Simulation summary

r2SCAN gives PrYO3 (Pnma) a density ρ of 6.12 g/cm3 and an energy relative to competing phases of 26 meV per atom.
r2SCAN gives TiTcAl6 (P4/mmm) a density ρ of 4.27 g/cm3, an energy relative to competing phases of 17 meV per atom, a cohesive energy of 4.51 eV/atom and a density of states at the Fermi level of 0.22 per eV per atom.
r2SCAN gives KH3Se2 (Cm) a density ρ of 2.36 g/cm3, an energy relative to competing phases of 44 meV per atom and a cohesive energy of 2.53 eV/atom.
r2SCAN gives RuCu2AlSi (P4/mmm) a density ρ of 7.65 g/cm3, a cohesive energy of 4.86 eV/atom and a density of states at the Fermi level of 0.192 per eV per atom.
r2SCAN+rVV10 gives LuPb2 (I4/mmm) a density ρ of 11.93 g/cm3, an energy relative to competing phases of 167 meV per atom, a cohesive energy of 3.80 eV/atom and a density of states at the Fermi level of 0.86 per eV per atom.
r2SCAN+rVV10 gives UNbVO8 (P-1) a density ρ of 5.78 g/cm3, an energy relative to competing phases of 53 meV per atom and a cohesive energy of 6.55 eV/atom.
r2SCAN gives NaTaO3 (R3c) a density ρ of 7.07 g/cm3, an energy relative to competing phases of -54 meV per atom and a cohesive energy of 6.41 eV/atom. In experiments on NaTaO3 (perovskite type, Pnma), the density is 7.119 g/cm³ (X-ray cell volume).
r2SCAN predicts that SrCaP2O7 (C2) has a density ρ of 3.30 g/cm3, an energy relative to competing phases of 39 meV per atom and a cohesive energy of 5.75 eV/atom.
r2SCAN+rVV10 gives gold(I) sulfide (Pbcm) a density ρ of 10.15 g/cm3 and a cohesive energy of 3.61 eV/atom. In the lab, Au2S (cubic, Pn-3m) shows a density of 11 g/cm³ (298 K).
r2SCAN+rVV10 predicts that Na3YI6 (R3) has a density ρ of 4.05 g/cm3, an energy relative to competing phases of 21 meV per atom and a cohesive energy of 3.16 eV/atom.
r2SCAN gives Mg2AuGa3 (R-3m) a density ρ of 6.95 g/cm3, an energy relative to competing phases of 141 meV per atom, a cohesive energy of 2.72 eV/atom and a density of states at the Fermi level of 0.32 per eV per atom.
r2SCAN gives Li3ZnGa2 (I41/amd) a density ρ of 4.36 g/cm3, an energy relative to competing phases of -4 meV per atom, a cohesive energy of 2.34 eV/atom and a density of states at the Fermi level of 0.18 per eV per atom.
r2SCAN+rVV10 predicts that Mg2Ga2N (P-3m1) has a density ρ of 4.29 g/cm3, an energy relative to competing phases of 93 meV per atom, a cohesive energy of 3.33 eV/atom and a density of states at the Fermi level of 0.29 per eV per atom.
r2SCAN+rVV10 gives Cs3Tl5 (Cmcm) a density ρ of 6.56 g/cm3, an energy relative to competing phases of 121 meV per atom, a cohesive energy of 1.84 eV/atom and a density of states at the Fermi level of 0.59 per eV per atom.
r2SCAN gives In7Ta4F24 (P-1) a density ρ of 5.34 g/cm3, an energy relative to competing phases of 38 meV per atom, a cohesive energy of 4.82 eV/atom and a density of states at the Fermi level of 0.05 per eV per atom.
r2SCAN+rVV10 gives CsBeH3 (Pmmn) a density ρ of 2.86 g/cm3, an energy relative to competing phases of 134 meV per atom and a cohesive energy of 2.54 eV/atom.
r2SCAN predicts that V3Fe3C (Fd-3m) has a density ρ of 6.90 g/cm3, an energy relative to competing phases of 93 meV per atom, a cohesive energy of 5.30 eV/atom and a density of states at the Fermi level of 0.72 per eV per atom.
vdW-DF3-opt2 gives BiCdO3 (R3) a density ρ of 8.38 g/cm3 and an energy relative to competing phases of -2 meV per atom.
r2SCAN+rVV10 gives BaMgGe (P4/nmm) a density ρ of 4.58 g/cm3, an energy relative to competing phases of -102 meV per atom, a cohesive energy of 3.36 eV/atom and a density of states at the Fermi level of 0.08 per eV per atom. Measurements on it find a density of 4.54 g/cm³ (anti-PbFCl type, directly measured density).
r2SCAN predicts that RbCuBeSe2 (I-4m2) has a density ρ of 4.85 g/cm3, an energy relative to competing phases of 70 meV per atom and a cohesive energy of 3.52 eV/atom.
r2SCAN gives CaSnP2 (P3m1) a density ρ of 3.51 g/cm3, an energy relative to competing phases of 260 meV per atom, a cohesive energy of 3.50 eV/atom and a density of states at the Fermi level of 0.04 per eV per atom.
r2SCAN predicts that Ti2Ge2SbTe (P4/nmm) has a density ρ of 6.72 g/cm3, an energy relative to competing phases of 5 meV per atom, a cohesive energy of 4.19 eV/atom and a density of states at the Fermi level of 0.28 per eV per atom.
r2SCAN+rVV10 gives AcGaF6 (R-3m) a density ρ of 6.75 g/cm3, an energy relative to competing phases of -4 meV per atom and a cohesive energy of 5.31 eV/atom.
rev-vdW-DF2 gives BaGaSi (P-6m2) a density ρ of 4.91 g/cm3 and a density of states at the Fermi level of 0.46 per eV per atom.
r2SCAN gives La3Th5P8 (C2/m) a density ρ of 7.24 g/cm3, an energy relative to competing phases of 2 meV per atom, a cohesive energy of 6.08 eV/atom and a density of states at the Fermi level of 0.44 per eV per atom.
r2SCAN gives SiP2 (Pnnm) a density ρ of 3.10 g/cm3, a cohesive energy of 3.92 eV/atom and a density of states at the Fermi level of 0.125 per eV per atom.
r2SCAN+rVV10 gives SrMgNiH4 (P213) a density ρ of 3.62 g/cm3, an energy relative to competing phases of -53 meV per atom and a cohesive energy of 3.08 eV/atom.
r2SCAN+rVV10 gives LaNiSb (P63/mmc) a density ρ of 7.52 g/cm3, an energy relative to competing phases of 45 meV per atom, a cohesive energy of 4.95 eV/atom and a density of states at the Fermi level of 0.33 per eV per atom.
r2SCAN+rVV10 predicts that TiSiS4 (C2/m) has a density ρ of 2.69 g/cm3, an energy relative to competing phases of 62 meV per atom and a cohesive energy of 4.75 eV/atom.
r2SCAN predicts that ScCu4Ga (Cmmm) has a density ρ of 7.25 g/cm3, an energy relative to competing phases of 20 meV per atom, a cohesive energy of 4.00 eV/atom and a density of states at the Fermi level of 0.47 per eV per atom.
r2SCAN gives MgIr3B (Pm-3m) a density ρ of 14.87 g/cm3, an energy relative to competing phases of 104 meV per atom, a cohesive energy of 6.15 eV/atom and a density of states at the Fermi level of 0.33 per eV per atom.
r2SCAN+rVV10 gives Heusler Ru2NbGa (Fm-3m) a density ρ of 10.46 g/cm3, a cohesive energy of 6.39 eV/atom and a density of states at the Fermi level of 0.044 per eV per atom.